Calculated properties

cubic yttrium oxide (Ia-3), complex formed by Al at the Y position and Al at the Y position, charge -1, spin 1/2, on the Y site with 6 O at a mean 2.28 Å and the Y site with 6 O at a mean 2.28 Å, about C1 symmetry, nucleus: Y with 6 O at 2.24 to 2.39 Å, 3.83 Å from the atom with the most spin / PBEsol on HSE06 geometries (remark: hardly checked against measurements for such a metal; the orbital term is left out, and may be large; the isotropic part lacks core polarization) / A_iso(⁸⁹Y): -21.0 MHz / ⁸⁹Y dipolar hyperfine coupling constant T (A∥ = A_iso + 2T): -2.10 MHz